Simulation summary

r2SCAN+U run on monoclinic MgO16W5 [Pc] finished: rigidity modulus = 79 GPa, Young's modulus E = 201 GPa
r2SCAN run on tetragonal Fe5GePt4 [P4/m] finished: density ρ = 13.64 g/cm³, formation energy with respect to competing phases = 27 meV per atom, cohesion energy = 5.28 eV/atom, electronic DOS g(EF) = 0.42 per eV per atom
HSE06 run on AgTaTeO6 [P312] finished: calculated smallest valence-to-conduction band separation at the same k-point = 2.69 eV, calculated band gap including spin-orbit coupling = 2.00 eV
HSE06 run on monoclinic CdGe3O7 [C2] finished: calculated E_gap = 3.83 eV
r2SCAN+U+rVV10 run on orthorhombic MoO5Si [P212121] finished: ΔEf = -2.29 eV/atom
r2SCAN+rVV10 run on cubic Al2Ir4Sb3Ta3 [P-43m] finished: B0 = 194 GPa
r2SCAN run on trigonal Ag6Cu32K [P-3m1] finished: magnetization M = 0.00 μB/atom
r2SCAN run on monoclinic ZnUO4 (zinc monouranate) [P21/c] finished: magnetization M = 0.00 μB/atom